We ran RPBE ΔSCF on r²SCAN+rVV10 geometries on an F atom (bonded to C; one of 6 alike) of intact adsorbed hexafluoroacetylacetone (enol) on Ru(0001), with a quarter layer of O in hcp hollows (2×2) (coverage 0.99 per nm²) (remark: not checked against measurements) and found that its core-level F 1s binding-energy shift (relative to F bonded to C in gaseous Hhfac, 1.34 Å from its heavy neighbour, after adding the adsorbate-free surface's work function) is -1.96 eV.
We ran PBEsol ΔSCF on r²SCAN+rVV10 geometries on an F atom (bonded to W, and to Mg of the surface; one of 4 alike) of intact adsorbed WF6 on bare, unpassivated (100) MgO (adsorption density 0.71 nm⁻²) (remark: not checked against measurements; a bond of the surface opens; less sure, as electrons probably drifted into a level that the hole pulls down) and found that its F 1s binding energy minus that of F bonded to W in gaseous WF6 is -2.87 eV.
We ran PBEsol ΔSCF on r²SCAN+rVV10 geometries on an F atom (in F2N; bonded to N; one of 2 alike) of reacted NF3 (split into F2N (on Ge) and F (on Si)) on Si0.5Ge0.5(100)-(2×1) slab whose dimer atoms each carry one H (adsorption density 0.82 nm⁻²) (remark: not checked against measurements; one random arrangement of the alloy; other products may be lower; less sure, as electrons probably drifted into a level that the hole pulls down) and found that its F 1s binding energy minus that of F bonded to N in gaseous NF3 is -4.31 eV.
When an F atom (in CF; bonded to C) of reacted CF2 (split into CF (on Al and Ni) and F (on Al)) on bare NiAl(110) (coverage 1.08 per nm²) is calculated with r²SCAN ΔSCF on r²SCAN+rVV10 geometries (remark: not checked against measurements; other products may be lower), the F 1s core-level shift (CLS) from F bound to C in gas-phase CF2 after conversion to the vacuum scale by adding the adsorbate-free surface's work function is -5.84 eV, the initial-state F 1s chemical shift referenced to C-bonded F in the free CF2 molecule, after adding the surface's pre-adsorption work function is -1.78 eV and the screening term in ΔEB(F 1s) relative to C-bound F in CF2(g), with the adsorbate-free work function φ added to the Fermi-referenced EB is -4.06 eV.
We ran RPBE ΔSCF on r²SCAN+rVV10 geometries on an F atom (bonded to C; one of 6 alike) of intact adsorbed hexafluoroacetylacetone (enol) on TiN(111) covered by 2/3 ML O + 1/3 ML OH, both on the N sites that continue the bulk lattice (adsorption density 1.08 nm⁻²) (remark: not checked against measurements; an idealized termination; a bond of the surface opens) and found that its core-level F 1s binding-energy shift (relative to F bonded to C in gaseous Hhfac, 1.34 Å from its heavy neighbour, after adding the adsorbate-free surface's work function) is -2.99 eV.
When an F atom (bonded to C; one of 3 alike) of intact adsorbed CF4 on clean monoclinic HfO2(-111) surface (adsorption density 0.76 nm⁻²) is calculated with PBEsol ΔSCF on r²SCAN+rVV10 geometries (remark: not checked against measurements), the F 1s binding energy minus that of F bonded to C in gaseous CF4 is -0.26 eV.
When F on O's site in α-Al2O3 in R-3c (charge -1, atom: F with 2 Al at 1.73 to 1.91 Å and 2 O at 2.23 to 2.26 Å, part of the defect) is calculated with PBEsol ΔSCF on r²SCAN geometries (remark: such values missed their lab check, which had only other elements), the F 1s XPS chemical shift vs. F on the O site (q = +1) is -3.21 eV.
When an F atom (bonded to Si of the surface; accepting an H bond from F) of reacted NF3 (split into N2 (with N from the slab, with no bond to the surface), 2 × F (on Si) and HF (with H from the slab, with no bond to the surface)) on amorphous Si3N4 surface with 4.3 NH2 and 4.3 NH groups per nm² (adsorption density 0.86 nm⁻²) is calculated with PBEsol ΔSCF on r²SCAN+rVV10 geometries (remark: not checked against measurements; one small patch, and a learned potential made the glass; the surface is metastable, as it has a lower form; other products may be lower), the F 1s binding energy minus that of F bonded to N in gaseous NF3 is -5.63 eV.
We ran PBEsol ΔSCF on r²SCAN geometries on fluorine on the oxygen site adjacent to a vacancy on the oxygen sublattice (F_O–V_O) in monoclinic ZrO2 (charge -1, on the O site with 4 Zr at 2.15 to 2.27 Å and the O site with 3 Zr at 2.05 to 2.16 Å, atom: F with 3 Zr at 2.13 to 2.28 Å and 3 O at 2.54 to 2.71 Å, part of the defect) (remark: such values missed their lab check, which had only other elements) and found that its F 1s XPS chemical shift vs. F on the O site (q = +1) is -0.56 eV.
We ran HSE06 ΔSCF on r²SCAN geometries on F on O's site next to N on O's site in wurtzite ZnO in P63mc (charge 0, atom: F with 4 Zn at 2.11 to 2.32 Å, part of the defect) (remark: such values missed their lab check, which had only other elements) and found that its F 1s XPS chemical shift vs. F on the O site (q = +1) is -0.53 eV.
When an F atom (in F3Si; bonded to Si; one of 3 alike) of reacted SiF4 (split into F3Si (on Si) and F (on Si)) on bare (100)-oriented silicon surface with asymmetric dimers in a primitive (2×2) pattern (adsorption density 0.85 nm⁻²) is calculated with HSE06 ΔSCF on r²SCAN+rVV10 geometries (remark: not checked against measurements; other products may be lower), the F 1s binding energy minus that of F bonded to Si in gaseous SiF4 is -2.85 eV.
When an F atom (bonded to Mo; F-Mo 1.86 Å) of intact adsorbed MoF6 on O(2×1)/Mo(110) with threefold-hollow adsorption at θ_O = 0.5 (adsorption density 0.89 nm⁻²) is calculated with r²SCAN ΔSCF on r²SCAN+rVV10 geometries (remark: not checked against measurements; partly dissociated, with a bond stretched by over 18%; at best metastable, as a reacted form is lower; a bond of the surface opens), the F 1s core-level shift (CLS) from F bound to Mo in gas-phase MoF6 after conversion to the vacuum scale by adding the adsorbate-free surface's work function is -4.65 eV, the initial-state F 1s chemical shift referenced to Mo-bonded F in the free MoF6 molecule, after adding the surface's pre-adsorption work function is -2.26 eV and the screening term in ΔEB(F 1s) relative to Mo-bound F in MoF6(g), with the adsorbate-free work function φ added to the Fermi-referenced EB is -2.39 eV.
When an F atom (in F5Mo; bonded to Mo, and to Ti of the surface; F-Mo 2.21 Å, F-surface Ti 1.92 Å) of reacted MoF6 (split into F5MoO (with O from the slab, on Ti) and F (on Ti)) on OH-terminated anatase TiO2(001) (4.7 terminal OH nm⁻²) (adsorption density 0.78 nm⁻²) is calculated with PBEsol ΔSCF on r²SCAN+rVV10 geometries (remark: not checked against measurements; the real surface's full reconstruction is left out; other products may be lower), the F 1s binding energy minus that of F bonded to Mo in gaseous MoF6 is -2.44 eV.
We ran r²SCAN ΔSCF on fluorine on the nitrogen site adjacent to magnesium on the gallium site (F_N–Mg_Ga) in wurtzite GaN in No. 186 (charge +1, atom: F with 1 Mg at 2.05 Å and 3 Ga at 2.19 to 2.28 Å, part of the defect) (remark: such values missed their lab check, which had only other elements) and found that its F 1s XPS chemical shift vs. F on the N site (q = +2) is -0.10 eV, its initial-state F 1s binding-energy shift with respect to the F_N defect with charge +2 is -0.37 eV and its final-state component of the F 1s CLS (vs. F_N with q = +2) is 0.27 eV.
We ran HSE06 ΔSCF on r²SCAN geometries on boron on the carbon site adjacent to fluorine on the carbon site (B_C–F_C) in 4H-SiC (4H polytype, charge +2, on the C site with 4 Si at 1.89 Å and the C site with 4 Si at 1.88 to 1.90 Å, atom: F with 3 Si at 1.82 to 2.30 Å, part of the defect) (remark: such values missed their lab check, which had only other elements) and found that its F 1s XPS chemical shift vs. F on the C site (q = +1) is 0.47 eV.
When an F atom (bonded to W, and to Si of the surface; F-W 2.25 Å, F-surface Si 1.68 Å) of intact adsorbed WF6 on clean NiSi(010) slab (Miller indices referred to the Pnma cell with b shortest) (adsorption density 0.89 nm⁻²) is calculated with RPBE ΔSCF on r²SCAN+rVV10 geometries (remark: not checked against measurements; the thin slab distorts; the surface is metastable, as it has a lower form; partly dissociated, with a bond stretched by over 18%; at best metastable, as a reacted form is lower), the F 1s core-level shift (CLS) from F bound to W in gas-phase WF6 after conversion to the vacuum scale by adding the adsorbate-free surface's work function is -2.71 eV.